Computed values

CuGeSiTa in #129; r2SCAN+SOC; cell volume per atom 14.5 A^3/atom
RbCsMgBr3Cl in Imm2; GGA-PBEsol; cell volume per atom 33.0 A^3/atom
HLuOSe in #11; r2SCAN+D3(BJ); cell volume per atom 15.6 A^3/atom
MgHfN2 in Pnma; PET-MAD-S 1.6 (machine-learned potential); cell volume per atom 13.0 A^3/atom
HfAl7 in Fm-3m; GGA-PBEsol; cell volume per atom 16.7 A^3/atom
Cu2HgS4Ti in #121; r²SCAN; cell volume per atom 20.2 A^3/atom
Cu2In2SSe2Te in #5; DFT-LDA; cell volume per atom 23.8 A^3/atom
CuInLa in #194; MACE-MPA-0 (machine-learned potential); cell volume per atom 24.6 A^3/atom